According to transition-state theory on r2SCAN+rVV10, the reaction [C2H5O]* + HfCp(NMe2)3 → NMe2* + [C2H5O]Hf(C5H5)(NMe2)2 (HfCp(NMe2)3 = (cyclopentadienyl)tris(dimethylamido)hafnium) at a full inhibitor layer of ethanol (bound by EtOH → C2H5O* + ½ H2; 6.7 per nm²), less one molecule per cell, on clean (110) surface of tungsten (supercell area 1.48 nm², p_gas = 10 Pa) (remark: not checked against measurements; a structure isn't fully relaxed; from a constrained structure, not a true saddle; the final products' energy is unknown; the reference layer relaxed to a lower form; with estimated vibrations) has a log10(r_net / s⁻¹) per site at 150 °C, competing reactions neglected of -43.5, a log10(r_net / s⁻¹) per site at 250 °C, competing reactions neglected of -36.6 and a log10(r_net / s⁻¹) per site at 350 °C, competing reactions neglected of -31.8.

At the transition-state theory on rev-vdW-DF2//r2SCAN+rVV10 level, the reaction O-H* + Ru(tmm)(CO)3 → O-Ru(CO)3(tmm·H)* (Ru(tmm)(CO)3 = tricarbonyl(trimethylenemethane)ruthenium) at a full inhibitor layer of acetylacetone (enol) (bound by Hacac + OH* → C5H7O2* + H2O; 3.3 per nm²), less one molecule per cell, on amorphous HfO₂ with 6.7 OH/nm² (supercell area 1.19 nm², p_gas = 10 Pa) (remark: not checked against measurements; a higher saddle may lie on the way; an unconfirmed saddle; one patch of a glass that a learned potential made; the product can fall back, so it assumes a further step that takes 1 s; with estimated vibrations) shows a log10(r_net / s⁻¹) per site at 150 °C, competing reactions neglected of -28.7, a log10(r_net / s⁻¹) per site at 250 °C, competing reactions neglected of -26.0 and a log10(r_net / s⁻¹) per site at 350 °C, competing reactions neglected of -24.1.

According to transition-state theory on r2SCAN+rVV10, the reaction O-H* + MoO2Cl2 → O-MoO2Cl* + HCl at a full inhibitor layer of tris(dimethylamino)(methyl)silane (bound by SiMe(NMe2)3 + H* → SiC5H15N2* + C2H7N; 1.8 per nm²) on amorphous Al₂O₃ with 7.2 OH/nm² (supercell area 1.11 nm², p_gas = 10 Pa) (remark: not checked against measurements; one patch of a glass that a learned potential made; other bonds change too; the slab has a lower form; with estimated vibrations) has a log10(r_net / s⁻¹) per site at 250 °C, competing reactions neglected of 0.3, a log10(r_net / s⁻¹) per site at 400 °C, competing reactions neglected of 0.0 and a log10(r_net / s⁻¹) per site at 550 °C, competing reactions neglected of -0.1.

At the transition-state theory on rev-vdW-DF2//r2SCAN+rVV10 level, the reaction [C5H4N]* + RuCp2 → C5H5* + [C5H4N]Ru(C5H5)* (RuCp2 = bis(cyclopentadienyl)ruthenium) at a full inhibitor layer of pyridine (bound by pyridine → C5H4N* + ½ H2; 4.5 per nm²), less one molecule per cell, on clean TiN(100) surface (supercell area 1.78 nm², p_gas = 10 Pa) (remark: not checked against measurements; a structure isn't fully relaxed; from a constrained structure, not a true saddle; the final products' energy is unknown; with estimated vibrations) shows a log10(r_net / s⁻¹) per site at 150 °C, competing reactions neglected of -72.9, a log10(r_net / s⁻¹) per site at 250 °C, competing reactions neglected of -58.9 and a log10(r_net / s⁻¹) per site at 350 °C, competing reactions neglected of -49.4.

According to transition-state theory on r2SCAN+rVV10, the reaction O-H* + RuCpEt(CO)2 → O-Ru(C5H5)(CO)2* + C2H6 (RuCpEt(CO)2 = dicarbonyl(cyclopentadienyl)(ethyl)ruthenium) on amorphous SiO₂ with 4.1 OH/nm² (supercell area 1.45 nm², p_gas = 10 Pa) (remark: this method missed its lab check on sticking probabilities; an approximate top, which may be no true saddle; one patch of a glass that a learned potential made; the slab has a lower form) has a log10(r_net / s⁻¹) per site at 150 °C, competing reactions neglected of -2.1, a log10(r_net / s⁻¹) per site at 250 °C, competing reactions neglected of -2.0, a log10(r_net / s⁻¹) per site at 350 °C, competing reactions neglected of -1.8 and a log10(r_net / s⁻¹) per site at 450 °C, competing reactions neglected of -1.7.

At the transition-state theory on optB88-vdW//r2SCAN+rVV10 level, the reaction Ru(EtCp)2 → Ru(EtCp)* + EtCp* (Ru(EtCp)2 = bis(ethylcyclopentadienyl)ruthenium) at a full inhibitor layer of methanesulfonic acid (bound by MeSO3H → CH3SO3* + ½ H2; 5.4 per nm²), less one molecule per cell, on clean (111) surface of copper (supercell area 1.48 nm², p_gas = 10 Pa) (remark: not checked against measurements; a surface atom is drawn up, over an unknown barrier; from a constrained structure, not a true saddle; the final products' energy is unknown; the inhibitors move aside, over an unknown barrier; the reference layer relaxed to a lower form; with estimated vibrations) shows a log10(r_net / s⁻¹) per site at 150 °C, competing reactions neglected of -18.6, a log10(r_net / s⁻¹) per site at 250 °C, competing reactions neglected of -15.1 and a log10(r_net / s⁻¹) per site at 350 °C, competing reactions neglected of -12.8.

At the transition-state theory on rev-vdW-DF2//r2SCAN+rVV10 level, the reaction O-H* + HfCpCl3 → O-Hf(C5H5)Cl2* + HCl (HfCpCl3 = trichloro(cyclopentadienyl)hafnium) on hydroxylated monoclinic ZrO₂(1̄11) facet bearing 4.5 bridging OH groups per square nanometer (supercell area 1.33 nm², p_gas = 10 Pa) (remark: this method missed its lab check on sticking probabilities; a higher saddle may lie on the way; an unconfirmed saddle; an upper limit; includes a rearrangement of the surface; with estimated vibrations) shows a log10(r_net / s⁻¹) per site at 150 °C, competing reactions neglected of -4.3, a log10(r_net / s⁻¹) per site at 250 °C, competing reactions neglected of -1.1, a log10(r_net / s⁻¹) per site at 350 °C, competing reactions neglected of 1.0 and a log10(r_net / s⁻¹) per site at 450 °C, competing reactions neglected of 2.6.

According to transition-state theory on optB88-vdW//r2SCAN+rVV10, the reaction O-H* + Hf(NMe2)4 → O-Hf(NMe2)3* + HNMe2 (Hf(NMe2)4 = tetrakis(dimethylamido)hafnium) at a full inhibitor layer of bis(dimethylamino)dimethylsilane (bound by SiMe2(NMe2)2 + H* → SiC4H12N* + C2H7N; 2.0 per nm²), less one molecule per cell, on amorphous TiO₂ with 4.1 OH/nm² (supercell area 1.46 nm², p_gas = 10 Pa) (remark: not checked against measurements; an unconfirmed saddle; one patch of a glass that a learned potential made; with estimated vibrations) has a log10(r_net / s⁻¹) per site at 150 °C, competing reactions neglected of 3.9, a log10(r_net / s⁻¹) per site at 250 °C, competing reactions neglected of 4.1 and a log10(r_net / s⁻¹) per site at 350 °C, competing reactions neglected of 3.9.